First-principles data

Task: estimate the r2SCAN+D3(BJ) result for ordered Sn0.5Ge0.5Se2 (P2/m).
Answer: average volume per atom 24.6 Å3/atom

Q: What does PBE give for In3PAs2 (P3m1)?
A: The unit-cell edge length a is 4.313 Å, the lattice constant c is 10.57 Å, the ρ is 5.124 g/cm³, the average nearest-neighbor distance ⟨dNN⟩ is 2.624 Å and the minimum interatomic distance is 2.580 Å.